Computed values

Task: estimate the r2SCAN with HSE06 band edges result for a tungsten interstitial defect in Y3Al5O12 garnet (remark: a lower state may be missing; spin-orbit coupling matters here, and is left out; less sure for a partly filled d or f shell; an unsure finite-size correction; the host's gap may be too narrow).
Answer: (3+/2+) defect level above the top of the valence band 4.27 eV and (3+/2+) defect level below the bottom of the conduction band 1.98 eV

Q: What does HSE06 (partly with r2SCAN force constants) + T-matrix and Boltzmann transport give for a zinc interstitial defect in periclase (MgO) (+2 charge state, 1 × 10²⁰ defects per cm³, excluding phonon scattering by free carriers) (remark: the same calculation in r2SCAN missed its lab check on dopants that give free carriers; the defect's scattering is probably a little low)?
A: The κ_lat at 300 K with defect-induced IFC changes alone (defect mass set to zero) is 32.6 W/(m K).